Simulation summary

B2CaHfO6 [No. 148] by r²SCAN => rigidity modulus 62 GPa, modulus of elasticity in tension 159 GPa